Simulation summary

Ti2Pd, (101) surface slab, ~12 Å thick, outermost Ti replaced by Hf by HSE06 -> work function 3.21 eV
Ti4RuCoCu2 (110) (#99), film thickness 6.5 Å by r2SCAN (remark: doubtful) -> net magnetic moment 0.09 μB/atom
barium iridium trioxide (#15), point defect Sc_{Ba} (10-fold site), site fraction 1/6 by r2SCAN -> density of states within about 0.4 eV of the Fermi level 0.553 states/eV per atom
α-gallium(II) telluride, point defect Hg_{Ga} (site 1 of 3), doped with 5.56% mercury by LDA (remark: doubtful) -> net spin moment of the cell 0.000 μB, largest spin moment on one atom 0.000 μB
NaP (P212121), (001) surface, 10.0 Å film by HSE06 -> mean distance to the nearest neighbour 2.554 Å, distance between the film's outermost nuclei 9.123 Å, shortest distance between two atoms 2.230 Å
Cs2ThI6 (#164) by PET-MAD-S 1.6+D3(BJ) (machine-learned potential) -> bulk modulus 11 GPa
Ir2CuZn5 (#139), point defect Rh_{Ir}, site fraction 1/8 by r²SCAN+D3(BJ)-ATM+SOC (remark: doubtful: it includes the strain energy of another functional's geometry) -> substitution energy -0.61 eV
Li2ZnSi (#164), point defect Al_{Zn}, site fraction 1/18 by r2SCAN -> lattice constant a 4.190 Å, lattice constant c 8.228 Å, mean distance from the doped site to its 3 nearest neighbours 2.439 Å, change in volume per atom 0.208 %
Ag3Cu2 (11-20) (#166), film thickness 11.1 Å by PBEsol -> surface energy 1.22 J/m2
Rb2PuCl6 (10-10) (#164), film thickness 18.8 Å by r2SCAN (remark: doubtful: it includes the strain energy of another functional's geometry) -> surface energy -0.02 J/m2
YScRhPt (#99), point defect V_{Sc} (q = 0), supercell size: 32 atoms by PBEsol -> density of states within about 0.4 eV of the Fermi level 0.499 states/eV per atom
wurtzite MgSe (P63mc), Bi substituting for Mg, 1 in 24 by MACE-MPA-0+D3(BJ) (machine-learned potential) -> substitution energy 3.00 eV
VMo2S4 (P-1), Ta substituting for V, 1 in 4 by PBEsol (remark: doubtful: the cells may differ in a second way, such as a distortion that only some of them made, so their differences needn't come from the stated change) -> density of states within about 0.4 eV of the Fermi level 0.519 states/eV per atom
KScSe2 (11-20) (#160), film thickness 17.7 Å by HSE06 -> ionization energy 4.83 eV
Ga3Al4P6As (#160), point defect Al_{Ga} (q = 0) (next to 1 As and 3 P), 42-atom host supercell, chemical potentials taken from the elemental phases by HSE06 (remark: doubtful: it includes the strain energy of another functional's geometry) -> formation energy -0.41 eV
BaIr2Sn2 (P4/nmm) by TASK -> density of states within about 0.2 eV of the Fermi level 0.482 states/eV per atom